DFT results

Crystal	Method	Remark	log10 of the rate constant for desorption in s⁻¹ at 200 °C	log10 of the rate constant for desorption in s⁻¹ at 300 °C	log10 of the rate constant for desorption in s⁻¹ at 400 °C
MoI3 adsorbed on Mo(321)	detailed balance with unit sticking on RPBE//rev-vdW-DF2	the same calculation in rev-vdW-DF2 missed its lab check on binding energies; a bond is so stretched that an adsorbate may be little more than its pieces; some starts fell apart, so it may be short-lived	-47.8	-36.3	-28.3